Simulation summary

With HISS, we obtain for Cl_i near the SiO2/Si3N4 interface (2.5 Å into the amorphous SiO2 from interface 2, bonded to 1 N at charge +1, bonded to 1 Si at charge -1) (remark: one site in one model; shallow levels aren't counted; its depth differs with its charge) a thermodynamically stable charge state with EF at the valence band maximum of amorphous Si3N4 of 1 e and a stable charge state with the Fermi level at the conduction band minimum of a-Si3N4 of -1 e.
With r2SCAN on r2SCAN+rVV10 geometries, we obtain for a Cl atom (bonded to Nb; Cl-Nb 2.33 Å; one of 4 alike) of intact adsorbed NbCl5 on (2×1)-reconstructed Si(100) surface with one Si–OH and one Si–H per dimer, all Si–OH on the same side of the row (coverage 0.85 per nm²) (remark: the surface is metastable, as it has a lower form) a ground-state Bader charge of Cl of -0.51 e and a range of initial-state Cl 2p3/2 core-level shifts among like atoms (max − min) of 0.13 eV.
With ωB97X-V, we obtain for the gas-phase ligand exchange Ru(Me-amd)2(CO)2 + SiH2I2 → Ru(Me-amd)I(CO)2 + SiH2IN(C(CH3)(NCH3))(CH3) (Me-amd: N,N'-dimethylacetamidinate) a length of the new ruthenium–iodine bond in the first reaction product of 2.64 angstrom, a MBO(Ru–I) for the new bond in the first product of 0.97 and a q_Hirshfeld(Ru) in product 1 of 0.40 e.
With optB88-vdW//rev-vdW-DF2, we obtain for HCO on the DMBD-covered Ru(10-15) surface (1.2 DMBD nm⁻²) (1.69 nm² cell, dmbd: 2,3-dimethylbutadiene) (remark: the same calculation in rev-vdW-DF2 missed its lab check on clean surfaces) a formation energy (gas-phase references: CH4, H2O, H2) of 0.64 eV.
With r2SCAN-D4//ωB97X-D3(BJ), we obtain for gaseous Pt(OOH)F5 (remark: the singlet is spin-contaminated, so the true gap may be twice this; a species has a lower, rearranged form; strong spin-orbit coupling is left out) an ES − ET of 4.7 kJ mol⁻¹.
Calculations on the 3rd TS of Al-P scission in AlP wet etching (etchant HBr, water solvent, cluster model AlCl2(H2O)-PH2) (3 further explicit waters, etchant at 1 mol/L, its parts already together, a path on which the metal first binds the new group; at this point: Al-P breaks) with B3LYP-D4/C-PCM yield an Al–P(leaving group) distance of 3.202 angstrom and a modulus of the imaginary frequency ωi of 58 cm^-1.
With r2SCAN+rVV10//rev-vdW-DF2, we obtain for HCHO* → HCO* + H* on Rh(111) at a MeCp precoverage of 1.9 nm⁻² (1.57 nm² cell) (remark: not checked against measurements; the slab's lower magnetic state isn't used) a ΔE_rxn (species adsorbed separately) of -0.64 eV.
Calculations on aqueous-phase scission of the germanium–oxygen bond in GeH(SiH3)2-OH (a molecular model for SiGe) by the HF2⁻ ion (3 further explicit waters, etchant at 1 mol/L, associative path) with ωB97M-V/C-PCM//B3LYP-D4 (remark: this method missed its lab check; no saddle was found, so a constrained structure stands in for it) yield a ΔG of TS1 for Ge-F bond formation at 25 °C with respect to the separate reactants of 52.2 kJ mol⁻¹ and a free energy of the third transition state (Ge-O bond breaking) with respect to the isolated reactants at 25 °C of 33.4 kJ mol⁻¹.
With DD-r2SCAN, we obtain for iron on the silicon site in 4H-SiC (P63mc, No. 186) (on the hexagonal site of Si, net spin 3 μB at charge +1 and 4 μB at charge 0) (remark: the spin is unsure) a ΔQ (+1/0) of 0.70 amu^½ Å and a largest atomic displacement between the +1 and 0 charge states of 0.05 angstrom.
Calculations on the etch step (*Ge)(*GeH)2Ge(CH3) + HF(g) → (*Ge)(*GeH)GeF(CH3) + *GeH2 (HF breaking the Ge-Ge chain bond) on Ge(110), with one H on each top Ge atom (1.36 nm² cell) with r2SCAN+rVV10 yield a change in surface-normal dipole per cell at the TS vs. the pre-reaction surface (outward positive) of -0.04 e Å, a net charge on the reacting F atom at the transition state from Hirshfeld population analysis of -0.29 e, a net charge on the reacting H atom at the transition state from Hirshfeld population analysis of -0.03 e and an outward dipole moment of the cell with the products adsorbed, relative to the unreacted surface of -0.05 e Å.
Calculations on a Zn atom (bonded to 4 O; 3.56 Å from the defect) at interstitial H (charge +1; as a hydroxyl; nearest metals Ga at 2.4 Å, In at 2.5 Å, Ga at 2.5 Å, Ga at 2.8 Å and Ga at 3.0 Å) in amorphous 2:3:1 indium-gallium-zinc oxide with r2SCAN meta-GGA (remark: such values missed their lab check; a learned potential made the glass; includes a lasting rearrangement of the glass) yield a ⁶⁷Zn quadrupolar coupling constant C_Q of 11.4 MHz and an electric field gradient asymmetry parameter of 0.31.
With PBEsol on r2SCAN+rVV10 geometries, we obtain for a free-standing (111) film of 6 cation layers cut from polar orthorhombic (Pca21) ZrO2 (polar axis c, with 1 × (OH⁻ added on the positive face and H⁺ added on the negative face), doped with 2 Y for Zr and 1 O vacancy per 46 Å² cell, dopants in the outermost cation layer at the polarization's negative face) (remark: the same calculation in r2SCAN+rVV10 missed its lab check; includes a lasting rearrangement of the host) an Y segregation energy relative to the slab centre (negative if favourable) of -0.598 eV per Y.
Calculations on N diffusion along the Σ5 (210)[001] symmetric tilt grain boundary in bcc Mo with RPBE (remark: the same calculation in r2SCAN missed its lab check; may depend on the cell's width) yield a N interstitial migration barrier along [001] of 0.84 eV.
Calculations on ruthenium on the aluminum site in wurtzite AlN (charge -2, spin 3/2, about C3v symmetry, nucleus: N with 4 Al at 1.88 to 1.90 Å, 3.35 Å from the atom with the most spin) with HSE06 hybrid DFT yield a net p-electron spin within the atom's projector augmented-wave sphere of 0.006 electrons.
Calculations on a struck O lattice atom in HfO2 (monoclinic baddeleyite structure, axes a < b < c, β = 99°, bonded to 3 Hf, 192-atom cell at 0 K, kicked about 3° off [001], 69° from pointing at a bonded neighbour, on a line that passes 1.0 Å from the O atom 2.6 Å ahead, one trajectory after a recoil of 24.8 eV) with r2SCAN meta-GGA (remark: not checked against measurements) yield a stored energy of the relaxed damage of 5.08 eV.
Calculations on the nearest metal to an H on metal at an O vacancy holding one H (charge +1) in amorphous ternary oxide containing indium and zinc in a mole ratio of 1 to 5 with HSE06 ΔSCF on r2SCAN geometries (remark: not checked against measurements; a learned potential made the glass; some sites include a lasting rearrangement of the glass) yield a 1σ scatter in ΔEB(Zn 2p) over 18 sites where the atom is Zn of 0.20 eV.
With PBEsol at r2SCAN's lattice, we obtain for Y on Zr's site next to interstitial H in ZrSiO4 (I41/amd) (charge 0, C1 symmetry, local vibrational mode: the highest of 4, mainly a stretch of O-H) (remark: the structure may be metastable in r2SCAN; rough, as the stretch pulls hard on its neighbours) a harmonic wavenumber of 2876 cm^-1.
With transition-state theory with Eckart tunneling on r2SCAN-D4//ωB97X-D3(BJ), we obtain for the gas-phase abstraction Si(CH3)3(N(CH3)2) + NH2 → Si(CH2)(CH3)2(N(CH3)2) + NH3 a log10 k at 100 °C (high-pressure limit, k in cm³ molecule⁻¹ s⁻¹) of -14.2, a log10 k at 200 °C (high-pressure limit, k in cm³ molecule⁻¹ s⁻¹) of -14.1, a log10 k at 300 °C (high-pressure limit, k in cm³ molecule⁻¹ s⁻¹) of -14.0 and a log10 k at 400 °C (high-pressure limit, k in cm³ molecule⁻¹ s⁻¹) of -13.9.
Calculations on a Ga atom (bonded to 4 O at 1.79 to 1.92 Å) in amorphous ternary oxide containing indium and gallium in a mole ratio of 1 to 5 (defect-free, quenched sample 5) with r2SCAN meta-GGA (remark: such values missed their lab check; a learned potential made the glass) yield a ⁷¹Ga NMR quadrupolar coupling parameter C_Q of 23.6 MHz and an electric field gradient asymmetry parameter of 0.54.
With r2SCAN+rVV10//rev-vdW-DF2, we obtain for Mo(N(CH3)2)4 adsorbed on Si-terminated Mo5Si3(110) (remark: the same calculation in rev-vdW-DF2 missed its lab check on binding energies; some starts fell apart, so it may be short-lived) an adsorption free energy in the harmonic approximation at 200 °C and 10 Pa of -0.92 eV, an adsorption free energy in the harmonic approximation at 300 °C and 10 Pa of -0.56 eV and an adsorption free energy in the harmonic approximation at 400 °C and 10 Pa of -0.21 eV.
Calculations on an isolated Cl adatom on W(100) with GGA-PBEsol (remark: the same calculation in r2SCAN+rVV10 missed its lab check on barriers) yield an Ea for hopping along the fast-diffusion direction of 0.343 eV and an Ea for hopping along the second-fastest diffusion direction of 0.417 eV.
With ωB97M-V//ωB97X-D3(BJ), we obtain for the pre-reaction complex of the gas-phase oxidative addition Rh(acac)(CO) + HF → RhH(acac)F(CO) (singlet; acac: acetylacetonate) (remark: not checked against measurements) a H_rel (298 K, separated reactants as zero) of -61.3 kJ mol⁻¹.
Calculations on an ordered monolayer of the alcohol C18H38O (R-OH → RO* + H*, R = octadecyl, H* on a surface anion) on bare rutile SnO2(110) (2.33 molecules per nm², 1 per cell) with BEEF-vdW on rev-vdW-DF2 geometries (remark: this kind of calculation missed its lab check; sensitive to the slab's thickness; such changes were mostly too negative) yield a coating-induced vacuum level shift without band bending of -1.18 eV.
Calculations on the band of the bend of CH bonded to two C and Pt (mixed with the C-C stretch of CH bonded to two C and Pt; the highest in wavenumber of 6 such; one mode per cell) at the reacting site after the step Pt(MeCp)Me3 → C9H15Pt* + H* (Pt(MeCp)Me3 dissociates at a C-H bond of the ring's methyl) on Ir(111), with a quarter layer of O in fcc hollows (2×2) (1.0 nm² cell) with GGA-PBEsol (remark: not checked against measurements; the product may have lower forms) yield an out-of-plane IR intensity per cell of 0.4 km/mol.